{"formula": "aq. reaction producing CH4 + SiF(OH)(CH3)2 from Si(OH)(CH3)3 + HF", "case": "1 M in pure H2O, no dissociation, no explicit solvent waters", "xc": "DLPNO-CCSD(T)/CBS//B3LYP-D4 plus ωB97M-V/SMD solvation", "remark": "checked against only a few measurements; the continuum hydrates HF too weakly", "Gibbs free energy of reaction at 25 °C [kJ mol⁻¹]": -147.3}
{"formula": "the aqueous reaction CH3C(O)OOH + GeH2F(SiH3) → CH3COOH + GeHF(OH)(SiH3)", "case": "undissociated molecules at 1 mol/L in pure water, no explicit solvent", "xc": "LC-ωPBE-D3(BJ)/SMD//B3LYP-D4", "remark": "checked against only a few measurements", "Gibbs free energy of reaction at 25 °C [kJ mol⁻¹]": -382.5}
{"formula": "aq. reaction producing SiH3Br + SiH2Br(SiH3) from Br2 + SiH2(SiH3)2", "case": "1 M in pure H2O, no dissociation, no explicit solvent waters", "xc": "ωB97M-V/C-PCM//B3LYP-D4", "remark": "checked against only a few measurements", "Gibbs free energy of reaction at 25 °C [kJ mol⁻¹]": -270.7}
{"formula": "aq. reaction producing Si(NH2)(OSiH3)3 + H2 from NH3 + SiH(OSiH3)3", "case": "1 M in pure H2O, no dissociation, no explicit solvent waters", "xc": "r2SCAN-D4/SMD//B3LYP-D4", "remark": "checked against only a few measurements", "Gibbs free energy of reaction at 25 °C [kJ mol⁻¹]": -45.1}
{"formula": "the aqueous reaction H2O + [SiH2(BH3)(SiH2OH)]⁻ → SiH2(OH)2 + [SiH3(BH3)]⁻", "case": "undissociated molecules at 1 mol/L in pure water, no explicit solvent", "xc": "LC-ωPBE-D3(BJ)/SMD//B3LYP-D4", "remark": "checked against only a few measurements", "Gibbs free energy of reaction at 25 °C [kJ mol⁻¹]": -100.8}
{"formula": "aq. reaction producing SiF2(NHSiH3)2 + SiH3(NH2) from HF + SiF(NHSiH3)3", "case": "1 M in pure H2O, no dissociation, no explicit solvent waters", "xc": "ωB97M-V/SMD//B3LYP-D4", "remark": "checked against only a few measurements; the continuum hydrates HF too weakly", "Gibbs free energy of reaction at 25 °C [kJ mol⁻¹]": -67.5, "ΔrE (electronic) [kJ mol⁻¹]": -60.4}
{"formula": "aq. reaction producing CH4 + Si(OH)3(OSiH3) from Si(OH)2(CH3)(OSiH3) + H2O", "case": "1 M in pure H2O, no dissociation, no explicit solvent waters", "xc": "LC-ωPBE-D3(BJ)/SMD//B3LYP-D4", "remark": "checked against only a few measurements", "Gibbs free energy of reaction at 25 °C [kJ mol⁻¹]": -94.5}
{"formula": "the aqueous reaction HCl + GeH2(OH)(SiH3) → H2O + GeH2Cl(SiH3)", "case": "undissociated molecules at 1 mol/L in pure water, no explicit solvent", "xc": "PBE0-D3(BJ)/SMD//B3LYP-D4", "remark": "checked against only a few measurements", "Gibbs free energy of reaction at 25 °C [kJ mol⁻¹]": -58.0}
{"formula": "formation of Sc(OH)2(OOH)(H2O) and Sc(OH)3(H2O) from H2O2 and Sc(OH)2(OSc(OH)2(H2O))(H2O) in aqueous solution", "case": "1 M in pure H2O, no dissociation, no explicit solvent waters", "xc": "PBE0-D3(BJ)/SMD//B3LYP-D4", "remark": "checked against only a few measurements", "Gibbs free energy of reaction at 25 °C [kJ mol⁻¹]": 29.9}
{"formula": "reaction of Ti(OH)3(OSi(OH)3) with HCl in water to yield Si(OH)4 and TiCl(OH)3", "case": "1 M in pure H2O, no dissociation, no explicit solvent waters", "xc": "ωB97M-V/SMD//B3LYP-D4", "remark": "checked against only a few measurements", "Gibbs free energy of reaction at 25 °C [kJ mol⁻¹]": -31.2, "ΔrE (electronic) [kJ mol⁻¹]": -23.2}
{"formula": "the aqueous reaction HCl + Ga(OH)2(NH2)(H2O) → NH3 + GaCl(OH)2(H2O)", "case": "undissociated molecules at 1 mol/L in pure water, no explicit solvent", "xc": "PBE0-D3(BJ)/SMD//B3LYP-D4", "remark": "checked against only a few measurements", "Gibbs free energy of reaction at 25 °C [kJ mol⁻¹]": -25.2}
{"formula": "aq. reaction producing PH3 + GaCl(OH)2(H2O) from HCl + Ga(OH)2(PH2)(H2O)", "case": "1 M in pure H2O, no dissociation, no explicit solvent waters", "xc": "ωB97M-V/SMD//B3LYP-D4", "remark": "checked against only a few measurements", "Gibbs free energy of reaction at 25 °C [kJ mol⁻¹]": -83.5, "ΔrE (electronic) [kJ mol⁻¹]": -81.9}
{"formula": "reaction CH3C(O)OOH + [Si(OH)3(BH3)]⁻ → CH3COOH + [Si(OH)3(OBH3)]⁻ in aqueous solution", "case": "1 M in pure H2O, no dissociation, no explicit solvent waters", "xc": "DLPNO-CCSD(T)/CBS//B3LYP-D4 plus ωB97M-V/SMD solvation", "remark": "checked against only a few measurements", "Gibbs free energy of reaction at 25 °C [kJ mol⁻¹]": -499.0}
{"formula": "aq. reaction producing SiFCl(OSiH3)2 + SiH3(OH) from HCl + SiF(OSiH3)3", "case": "1 M in pure H2O, no dissociation, no explicit solvent waters", "xc": "DLPNO-CCSD(T)/CBS//B3LYP-D4 plus ωB97M-V/SMD solvation", "remark": "checked against only a few measurements", "Gibbs free energy of reaction at 25 °C [kJ mol⁻¹]": 24.1}
{"formula": "the aqueous reaction H2O2 + GeHF2(SiH3) → H2O + GeF2(OH)(SiH3)", "case": "undissociated molecules at 1 mol/L in pure water, no explicit solvent", "xc": "ωB97M-V/SMD//B3LYP-D4", "remark": "checked against only a few measurements", "Gibbs free energy of reaction at 25 °C [kJ mol⁻¹]": -381.8, "ΔrE (electronic) [kJ mol⁻¹]": -397.8}
{"formula": "aq. reaction producing CH3COOH + SiHF2(OGeH3) from CH3C(O)OOH + SiHF2(GeH3)", "case": "1 M in pure H2O, no dissociation, no explicit solvent waters", "xc": "ωB97M-V/SMD//B3LYP-D4", "remark": "checked against only a few measurements", "Gibbs free energy of reaction at 25 °C [kJ mol⁻¹]": -483.2, "ΔrE (electronic) [kJ mol⁻¹]": -491.1}